Relaxed structures from a DFT study of the reaction C2H4(g) → C2H4* (addition to dangling bonds; one C atom bonds to each site) at the two atoms of the upper terrace's last dimer (bare Si and bare Si) on otherwise H-covered Si(001)-2×1 with rebonded SB steps

They can include metastable forms and reference structures, such as a clean host or a free molecule. Learned potentials proposed many of the starting structures, and made any amorphous part.

A slab (C2H94Si204), relaxed in r2SCAN+rVV10 with the first 128 atoms held:
300
Lattice="15.3748 0 0 0 30.7495 0 0 0 25" pbc="T T F"
H 1.922 0.789 6
H 5.766 0.789 6
H 9.609 0.789 6
H 13.453 0.789 6
H 1.922 3.055 6
H 5.766 3.055 6
H 9.609 3.055 6
H 13.453 3.055 6
H 1.922 4.633 6
H 5.766 4.633 6
H 9.609 4.633 6
H 13.453 4.633 6
H 1.922 6.899 6
H 5.766 6.899 6
H 9.609 6.899 6
H 13.453 6.899 6
H 1.922 8.476 6
H 5.766 8.476 6
H 9.609 8.476 6
H 13.453 8.476 6
H 1.922 10.742 6
H 5.766 10.742 6
H 9.609 10.742 6
H 13.453 10.742 6
H 1.922 12.32 6
H 5.766 12.32 6
H 9.609 12.32 6
H 13.453 12.32 6
H 1.922 14.586 6
H 5.766 14.586 6
H 9.609 14.586 6
H 13.453 14.586 6
H 1.922 16.164 6
H 5.766 16.164 6
H 9.609 16.164 6
H 13.453 16.164 6
H 1.922 18.43 6
H 5.766 18.43 6
H 9.609 18.43 6
H 13.453 18.43 6
H 1.922 20.007 6
H 5.766 20.007 6
H 9.609 20.007 6
H 13.453 20.007 6
H 1.922 22.273 6
H 5.766 22.273 6
H 9.609 22.273 6
H 13.453 22.273 6
H 1.922 23.851 6
H 5.766 23.851 6
H 9.609 23.851 6
H 13.453 23.851 6
H 1.922 26.117 6
H 5.766 26.117 6
H 9.609 26.117 6
H 13.453 26.117 6
H 1.922 27.695 6
H 5.766 27.695 6
H 9.609 27.695 6
H 13.453 27.695 6
H 1.922 29.961 6
H 5.766 29.961 6
H 9.609 29.961 6
H 13.453 29.961 6
Si 1.922 1.922 6.968
Si 5.766 1.922 6.968
Si 9.609 1.922 6.968
Si 13.453 1.922 6.968
Si 1.922 5.766 6.968
Si 5.766 5.766 6.968
Si 9.609 5.766 6.968
Si 13.453 5.766 6.968
Si 1.922 9.609 6.968
Si 5.766 9.609 6.968
Si 9.609 9.609 6.968
Si 13.453 9.609 6.968
Si 1.922 13.453 6.968
Si 5.766 13.453 6.968
Si 9.609 13.453 6.968
Si 13.453 13.453 6.968
Si 1.922 17.297 6.968
Si 5.766 17.297 6.968
Si 9.609 17.297 6.968
Si 13.453 17.297 6.968
Si 1.922 21.14 6.968
Si 5.766 21.14 6.968
Si 9.609 21.14 6.968
Si 13.453 21.14 6.968
Si 1.922 24.984 6.968
Si 5.766 24.984 6.968
Si 9.609 24.984 6.968
Si 13.453 24.984 6.968
Si 1.922 28.828 6.968
Si 5.766 28.828 6.968
Si 9.609 28.828 6.968
Si 13.453 28.828 6.968
Si 0 1.922 8.327
Si 3.844 1.922 8.327
Si 7.687 1.922 8.327
Si 11.531 1.922 8.327
Si 0 5.766 8.327
Si 3.844 5.766 8.327
Si 7.687 5.766 8.327
Si 11.531 5.766 8.327
Si 0 9.609 8.327
Si 3.844 9.609 8.327
Si 7.687 9.609 8.327
Si 11.531 9.609 8.327
Si 0 13.453 8.327
Si 3.844 13.453 8.327
Si 7.687 13.453 8.327
Si 11.531 13.453 8.327
Si 0 17.297 8.327
Si 3.844 17.297 8.327
Si 7.687 17.297 8.327
Si 11.531 17.297 8.327
Si 0 21.14 8.327
Si 3.844 21.14 8.327
Si 7.687 21.14 8.327
Si 11.531 21.14 8.327
Si 0 24.984 8.327
Si 3.844 24.984 8.327
Si 7.687 24.984 8.327
Si 11.531 24.984 8.327
Si 0 28.828 8.327
Si 3.844 28.828 8.327
Si 7.687 28.828 8.327
Si 11.531 28.828 8.327
Si 0 3.844 9.63
Si 3.844 3.844 9.63
Si 7.687 3.844 9.63
Si 11.53 3.844 9.63
Si 3.869 11.527 9.617
Si 7.671 11.527 9.618
Si 11.552 11.525 9.614
Si 15.36 11.526 9.615
Si 3.863 26.911 9.615
Si 7.667 26.911 9.615
Si 11.55 26.911 9.616
Si 15.355 26.911 9.616
Si 3.871 15.38 9.669
Si 7.656 15.381 9.668
Si 11.547 15.38 9.669
Si 15.352 15.381 9.667
Si 3.882 19.217 9.713
Si 7.654 19.219 9.712
Si 11.563 19.219 9.709
Si 15.345 19.219 9.709
Si 3.869 23.056 9.669
Si 7.662 23.057 9.668
Si 11.555 23.056 9.669
Si 15.35 23.056 9.669
Si -0.001 7.717 9.793
Si 3.848 7.718 9.795
Si 7.683 7.717 9.794
Si 11.529 7.718 9.795
Si 3.846 30.719 9.794
Si 7.685 30.719 9.794
Si 11.533 30.719 9.794
Si 15.373 30.719 9.794
Si 1.922 3.844 10.944
Si 5.765 3.844 10.945
Si 9.609 3.843 10.944
Si 13.453 3.843 10.944
Si 1.926 11.497 10.869
Si 9.616 11.493 10.871
Si 1.922 26.94 10.869
Si 9.608 26.941 10.869
Si 5.769 11.583 10.963
Si 13.455 11.574 10.953
Si 1.923 15.381 10.952
Si 9.601 15.382 10.954
Si 1.924 19.219 11.006
Si 9.61 19.223 11.006
Si 1.922 23.056 10.953
Si 9.608 23.058 10.953
Si 5.765 26.857 10.958
Si 13.452 26.857 10.958
Si 5.763 15.429 11.079
Si 13.451 15.43 11.063
Si 5.765 23.008 11.073
Si 13.452 23.01 11.073
Si 1.923 7.757 11.233
Si 5.766 7.782 11.249
Si 9.604 7.759 11.237
Si 13.453 7.772 11.24
Si 5.769 19.211 11.182
Si 13.454 19.225 11.168
Si 1.922 30.679 11.234
Si 5.765 30.659 11.245
Si 9.609 30.68 11.234
Si 13.453 30.659 11.245
Si 1.927 13.394 12.161
Si 9.568 13.395 12.162
Si 1.921 25.043 12.161
Si 9.608 25.045 12.161
Si 5.78 13.472 12.345
Si 13.467 13.472 12.325
Si 1.927 17.269 12.304
Si 9.569 17.27 12.303
Si 1.923 21.168 12.304
Si 9.605 21.171 12.304
Si 5.765 24.966 12.337
Si 13.451 24.967 12.339
Si 1.922 2.01 12.428
Si 5.765 2.003 12.426
Si 9.609 2.009 12.428
Si 13.453 2.003 12.426
Si 1.922 5.677 12.428
Si 5.766 5.685 12.426
Si 9.607 5.677 12.428
Si 13.453 5.682 12.426
Si 1.925 9.848 12.525
Si 9.587 9.848 12.529
Si 13.463 17.275 12.542
Si 1.922 28.588 12.525
Si 9.608 28.589 12.525
Si 5.772 9.885 12.566
Si 13.455 9.871 12.553
Si 5.785 17.267 12.571
Si 5.767 21.163 12.555
Si 13.451 21.167 12.557
Si 5.765 28.557 12.559
Si 13.453 28.558 12.559
Si 11.465 13.101 13.504
Si 3.845 2.638 13.641
Si 7.685 2.637 13.641
Si 11.532 2.638 13.641
Si 15.373 2.638 13.641
Si -0.001 5.049 13.641
Si 3.846 5.049 13.641
Si 7.685 5.048 13.642
Si 11.531 5.049 13.64
Si 0.066 13.129 13.566
Si 3.787 13.136 13.566
Si 7.75 13.191 13.613
Si 0.062 25.304 13.567
Si 3.781 25.303 13.566
Si 7.748 25.302 13.568
Si 11.467 25.307 13.567
Si 0.023 10.629 13.732
Si 3.822 10.636 13.737
Si 11.502 10.612 13.719
Si 7.702 10.678 13.747
Si 0.023 27.802 13.736
Si 3.82 27.802 13.736
Si 7.71 27.801 13.736
Si 11.506 27.804 13.736
Si 7.808 17.103 13.844
Si 0.118 17.184 13.801
Si 3.735 17.179 13.803
Si 11.41 17.229 13.758
Si 7.801 21.248 13.808
Si 0.115 21.258 13.803
Si 3.73 21.256 13.803
Si 11.412 21.268 13.802
Si 10.609 15.084 14.708
Si 0.713 15.068 14.894
Si 3.136 15.067 14.902
Si 0.712 23.371 14.9
Si 3.133 23.369 14.9
Si 8.395 23.366 14.9
Si 10.815 23.377 14.901
H -0.001 2.112 15.039
H 3.844 2.112 15.039
H 7.686 2.11 15.039
H 11.531 2.112 15.039
H -0.001 5.575 15.039
H 3.844 5.575 15.039
H 7.686 5.574 15.04
H 11.532 5.575 15.038
Si 0.717 19.221 14.979
Si 3.132 19.217 14.979
Si 8.38 19.192 14.97
Si 10.797 19.234 14.968
H 0.035 10.142 15.144
H 3.801 10.146 15.147
H 7.726 10.148 15.145
H 11.498 10.161 15.144
H 0.039 28.293 15.146
H 3.804 28.293 15.146
H 7.726 28.294 15.146
H 11.491 28.296 15.145
Si 8.265 15.057 15.174
H 0.214 15.068 16.306
H 3.607 15.068 16.32
H 0.227 23.369 16.314
H 3.616 23.369 16.314
H 7.912 23.371 16.314
H 11.302 23.373 16.314
H 12.512 13.853 16.367
H 0.22 19.216 16.389
H 3.619 19.219 16.392
H 7.921 19.22 16.392
H 11.313 19.195 16.373
H 12.399 16.328 16.514
C 11.583 14.352 16.609
C 11.524 15.719 16.699
H 10.758 13.736 16.949
H 10.645 16.216 17.095
